DFT results

K2PrErS4 in P2/m was studied in r²SCAN+rVV10, where its hole effective mass along a equals 0.65 m0, its hole eff. mass (b direction) equals 0.66 m0 and its m<sub>h</sub>* (⊥ ab plane) equals 3.3 m0.
Within r2SCAN, Ba2Ag(BO3)2 in C2/m is found to have a hole eff. mass (b direction) of 0.30 m0.
CrF<sub>4</sub>Sr in I4/mcm was studied in r²SCAN+U, where its hole effective mass in the ab plane equals 25 m0 and its hole effective mass along the c axis equals 42 m0.
Within r²SCAN+rVV10, HgTaI6 in C2/m is found to have a hole effective mass along [101] of 0.12 m0, a hole effective mass along [10−1] of 6.2 m0 and a hole eff. mass (b direction) of 14 m0.
Br<sub>3</sub>In<sub>2</sub>K in I4/mmm was studied in r²SCAN+rVV10, where its hole effective mass in the ab plane equals 0.29 m0 and its hole effective mass along the c axis equals 24 m0.
Within r²SCAN+U+rVV10, H<sub>4</sub>NO<sub>7</sub>V<sub>3</sub> in P-1 is found to have a hole effective mass along a of 2.3 m0 and a hole effective mass at 6° from the normal to the ac plane of 26 m0.
Within r²SCAN+rVV10, CaGe2Br6 in C2/m is found to have a hole eff. mass (b direction) of 1.3 m0, a hole effective mass m<sub>h</sub>* at 5° to the [10−1] axis of 1.4 m0 and a hole effective mass m<sub>h</sub>* at 19° to the [101] axis of 2.0 m0.
Within r²SCAN+rVV10, Bi<sub>4</sub>Pb<sub>7</sub>Se<sub>13</sub> in C2/m is found to have a hole eff. mass (b direction) of 0.45 m0, a hole effective mass m<sub>h</sub>* at 13° to the [101] axis of 0.77 m0 and a hole effective mass m<sub>h</sub>* at 16° to the [10−1] axis of 1.4 m0.
Ba<sub>2</sub>CaSe<sub>4</sub>Sr in P2/m was studied in r²SCAN+rVV10, where its hole effective mass m<sub>h</sub>* at 8° from the (001) normal equals 0.79 m0, its m<sub>h</sub> at 8° to [100] equals 0.86 m0 and its hole eff. mass (b direction) equals 0.87 m0.
Within r2SCAN, F<sub>6</sub>RbRhZn in Imma is found to have a hole eff. mass (b direction) of 2.2 m0, a hole effective mass along a of 17 m0 and a hole effective mass along the c axis of 41 m0.
C<sub>4</sub>H<sub>9</sub>NaO<sub>7</sub> in P-1 was studied in r²SCAN+rVV10, where its hole effective mass m<sub>h</sub>* at 4° to the [101] axis equals 30 m0.
Within r²SCAN+U, AgCsF<sub>5</sub>Ni in Imma is found to have a hole eff. mass (b direction) of 6.6 m0 and a hole effective mass along a of 13 m0.
YAg2BiS4 in P2/m was studied in r2SCAN, where its hole effective mass m<sub>h</sub>* at 19° from [001] equals 0.13 m0, its hole effective mass at 19 degrees from the direction perpendicular to the bc plane equals 0.65 m0 and its hole eff. mass (b direction) equals 0.86 m0.
Within r²SCAN+U, Sr2FeO4 in P21/c is found to have a hole eff. mass (b direction) of 11 m0 and a m<sub>h</sub> at 6° to [100] of 12 m0.
Within r2SCAN, Cs<sub>2</sub>Ge<sub>2</sub>O<sub>7</sub>Zr in C2/c is found to have a m<sub>h</sub> at 3° to [100] of 2.1 m0, a hole eff. mass (b direction) of 4.8 m0 and a hole effective mass m<sub>h</sub>* at 3° from the (001) normal of 15 m0.
CdHg<sub>2</sub>O<sub>6</sub>S in P-1 was studied in r2SCAN, where its m<sub>h</sub> at 4° to [100] equals 1.6 m0, its hole effective mass at 3° from the normal to the ac plane equals 1.9 m0 and its hole effective mass m<sub>h</sub>* at 11° from the (001) normal equals 3.8 m0.
BiFe2Si2O9 in P1 was studied in r²SCAN+U+rVV10, where its m<sub>h</sub> at 5° to [100] equals 4.1 m0 and its hole effective mass at 5° from the normal to the ac plane equals 15 m0.
AgAsNb<sub>4</sub>O<sub>13</sub> in Cmcm was studied in r2SCAN, where its hole effective mass along the c axis equals 8.2 m0, its hole effective mass along a equals 21 m0 and its hole eff. mass (b direction) equals 25 m0.
Within r2SCAN, Na<sub>4</sub>O<sub>8</sub>ScY<sub>3</sub> in R-3m is found to have a hole effective mass in the ab plane of 2.8 m0 and a hole effective mass along the c axis of 4.0 m0.
Within r²SCAN+U, CoMnO<sub>7</sub>P<sub>2</sub> in P1 is found to have a hole effective mass m<sub>h</sub>* at 3° to the [101] axis of 1.4 m0 and a hole effective mass at 5° from the normal to the ac plane of 11 m0.
FrI2F in P4/mmm was studied in r²SCAN+rVV10, where its hole effective mass in the ab plane equals 1.2 m0 and its hole effective mass along the c axis equals 2.0 m0.
AcHIBr in R3m was studied in r²SCAN+rVV10, where its hole effective mass in the ab plane equals 1.3 m0 and its hole effective mass along the c axis equals 8.3 m0.
Within r2SCAN, InNaS<sub>2</sub> in R-3m is found to have a hole effective mass in the ab plane of 0.68 m0 and a hole effective mass along the c axis of 5.8 m0.
Within r²SCAN+rVV10, C<sub>26</sub>H<sub>34</sub>N<sub>4</sub>O<sub>10</sub> in P-1 is found to have a hole eff. mass (b direction) of 19 m0.
Within r2SCAN, Na3Y3IrO8 in R-3m is found to have a hole effective mass in the ab plane of 3.3 m0 and a hole effective mass along the c axis of 26 m0.
BF<sub>4</sub>NO<sub>2</sub> in P2<sub>1</sub>/c was studied in r²SCAN+rVV10, where its hole eff. mass (b direction) equals 33 m0 and its m<sub>h</sub> at 2° to [100] equals 36 m0.
Within r2SCAN, PdS<sub>4</sub>Zr<sub>2</sub> in Cm is found to have a hole effective mass m<sub>h</sub>* at 11° from [001] of 0.59 m0, a hole effective mass at 11 degrees from the direction perpendicular to the bc plane of 1.2 m0 and a hole eff. mass (b direction) of 1.5 m0.
Within r²SCAN+U, Ba2Mn(HPO4)2(H2PO4)2 in P21/c is found to have a hole effective mass along a of 11 m0.
Within r²SCAN+U, GaMnMoO<sub>6</sub> in P4<sub>2</sub>nm is found to have a hole effective mass in the ab plane of 4.6 m0 and a hole effective mass along the c axis of 0.62 m0.
Rb2MoCl6 in R-3m was studied in r²SCAN+U+rVV10, where its hole effective mass in the ab plane equals 5.1 m0 and its hole effective mass along the c axis equals 4.5 m0.
AtK<sub>2</sub>O<sub>6</sub>Rb<sub>3</sub> in C2/m was studied in r2SCAN, where its hole effective mass m<sub>h</sub>* at 5° to the [101] axis equals 5.4 m0, its hole effective mass m<sub>h</sub>* at 4° to the [10−1] axis equals 11 m0 and its hole eff. mass (b direction) equals 36 m0.
Within r²SCAN+rVV10, BaBi<sub>2</sub>S<sub>6</sub>Sn in R3 is found to have a hole effective mass in the ab plane of 0.62 m0 and a hole effective mass along the c axis of 0.41 m0.